{"compound": "As dangling bond (backed by two Ga) with Se in place of the As near the interface of Al2O3 on As-terminated GaAs(001)", "system": "0.7 Å into the GaAs from interface 1, the upper As-terminated (001) face of GaAs against Al2O3", "method": "HSE06", "remark": "one site in one model", "net spin moment (charge state 0) [μB]": 0.00, "length of the Se atom's shortest bond, to Ga (charge state 0) [Å]": 2.428, "intrinsic atomic orbital (IAO) charge of the Se atom (charge state 0) [e]": -0.31}
{"compound": "reactant complex (RC) for the abstraction YCl3(g) + SiCl3(g) → YCl2(g) + SiCl4(g)", "system": "doublet", "method": "ωB97M-V//ωB97X-D3(BJ)", "remark": "not checked against measurements", "enthalpy at 298 K relative to the separated reactants [kJ/mol]": -71.1}
{"compound": "amorphous In-Ga-O with In:Ga = 1:2", "system": "O atom (neighbours Ga at 1.85 Å (which has 4 O), Ga at 1.87 Å (4 O), Ga at 1.91 Å (4 O); 2.35 Å from the defect) at an O vacancy (charge +2; the missing O was bonded to 4 Ga; nearest metals Ga at 2.1 Å, Ga at 2.1 Å, Ga at 2.1 Å, Ga at 2.2 Å and Ga at 3.3 Å), 1 eV broadening, energy scale calibrated to ZnO's measured peak", "method": "r2SCAN with a full core hole", "remark": "such values missed their lab check; a learned potential made the glass", "onset of the O K-edge absorption (where the cross-section reaches 0.25 Mb) [eV]": 532.76, "centroid of the O K-edge absorption (over 528 to 548 eV) [eV]": 538.99, "peak energy of the O K-edge absorption (1st of 4 peaks) [eV]": 534.0, "peak energy of the O K-edge absorption (2nd of 4 peaks) [eV]": 536.0, "peak energy of the O K-edge absorption (3rd of 4 peaks) [eV]": 539.2, "peak energy of the O K-edge absorption (4th of 4 peaks) [eV]": 542.0}
{"compound": "InP", "space_group": "F-43m", "system": "Mn on In's site at the P core of the 30° Shockley partial, Burgers vector 1/6⟨112⟩, line along ⟨110⟩, glide plane (111), core structure: glide set, with its core atoms paired along the line, one defect per 16.7 Å of line", "method": "HSE06 on r2SCAN geometries", "remark": "the same calculation in r2SCAN missed its lab check in Si; includes the potential of a charged line, which depends on the cell", "binding energy to the dislocation (positive if they attract, charge -1) [eV]": 0.38}